* Cr3Si-type trimolybdenum silicide, point defect Ga_Mo, 1 out of 24: HSE06 hybrid DFT substitution energy 1.74 eV
* La2PtAs(110) (Cmcm), 8.1-Å-thick slab: MGGAC computed band-gap energy 0.00 eV
* Ta3WMo(010) (C2/m), 4.5-Å-thick slab: vdW-DF2 (remark: doubtful: it includes the strain energy of another functional's geometry) specific surface energy 2.30 J/m^2
* CoNi2Al4 (R-3m), (0001) surface, 12.9 Å film: r2SCAN meta-GGA average DOS within approximately ±0.2 eV of the Fermi level 0.163 states/eV per atom
* Ti2W2C3(001) (C2/m), 10.3-Å-thick slab: HISS computed band-gap energy 0.00 eV
* Hf5ZrC4N2 (P3m1), point defect S_C (site 1 of 4), 1 out of 16: vdW-DF2 average DOS within approximately ±0.4 eV of the Fermi level 0.203 states/eV per atom
* CoPdP (P4/nmm): OFR2 average DOS within approximately ±0.4 eV of the Fermi level 0.305 states/eV per atom
* CrPt2Ni (P4/mmm), point defect W_Cr, doped with 25% tungsten: r2SCAN+rVV10 average DOS within approximately ±0.4 eV of the Fermi level 0.830 states/eV per atom, spin polarisation in the vicinity of the Fermi level 27.77 %, total spin magnetic moment of the cell 11.7 Bohr magnetons, maximum spin magnetic moment on a single atom 3.244 Bohr magnetons
* Sc2TaNbO8 (C2), neutral point defect V_Sc (site 1 of 2), supercell of 24 atoms: sX-LDA computed highest occupied to lowest unoccupied eigenvalue gap 1.597 eV, total spin magnetic moment of the cell 3 Bohr magnetons, maximum spin magnetic moment on a single atom 0.764 Bohr magnetons
* KLiSO4 (P63), N substituting for O (2-fold site), 1 in 24: DFT (PBEsol) total spin magnetic moment of the cell 1 Bohr magnetons, maximum spin magnetic moment on a single atom 0.440 Bohr magnetons
* CaSnN2 (R-3m), (11-20) surface, 13.2 Å film: r2SCAN meta-GGA electron affinity (EA) 3.15 eV
* Li2CoSnS4 (Pc): r2SCAN meta-GGA a-axis lattice constant 6.369 Å, lattice constant b 6.708 Å, unit-cell edge length c 10.18 Å